First-principles data

r²SCAN + SOC run on Zr2TiPd4As4 (space group Pm) (remark: The undoped crystal's own electrons and holes change the coefficient by 10 μV/K or more up to 10²⁰ per cm³ at 300 K, up to 10²¹ at 600 K and up to 10²¹ at 900 K, and the second set's often at heavier doping and lower temperature too. Those values, of which some even have their sign reversed, hang on the overlap, and on giving electrons and holes the same relaxation time. r2SCAN can close a real gap. HSE06 gives these bands no gap) finished: Seebeck coefficient S (undoped, DOS scattering, 300 K) = 16 μV/K, Seebeck coefficient S (undoped, DOS scattering, 600 K) = 27 μV/K, Seebeck coefficient S (undoped, DOS scattering, 900 K) = 35 μV/K
r²SCAN + SOC run on ZrBeSi (space group P6₃/mmc, No. 194) (remark: The undoped crystal's own electrons and holes change the coefficient by 10 μV/K or more up to 10²¹ per cm³ at 300 K, up to 10²¹ at 600 K and up to 10²¹ at 900 K, and the second set's often at heavier doping and lower temperature too. Those values, of which some even have their sign reversed, hang on the overlap, and on giving electrons and holes the same relaxation time. HSE06 gives these bands no gap) finished: Seebeck coefficient S (undoped, DOS scattering, 300 K) = -17 μV/K, Seebeck coefficient S (undoped, DOS scattering, 600 K) = -28 μV/K, Seebeck coefficient S (undoped, DOS scattering, 900 K) = -29 μV/K
r²SCAN + SOC run on Sr2Sb2O2Se3 (space group C2/m) (remark: The undoped crystal's own electrons and holes change the coefficient by 10 μV/K or more up to 10¹⁸ per cm³ at 900 K, and the second set's often at heavier doping and lower temperature too. Those values hang on the gap, and on giving electrons and holes the same relaxation time. r2SCAN usually makes a gap too narrow. HSE06 gives these bands a gap of 1.12 eV) finished: Seebeck coefficient S (undoped, DOS scattering, 600 K) = 342 μV/K, Seebeck coefficient S (undoped, DOS scattering, 900 K) = 271 μV/K
HSE06 + SOC run on Al₅Sb₃Te₃ (space group Pmm2, No. 25) finished: Seebeck coefficient S (undoped, DOS scattering, 900 K) = -308 μV/K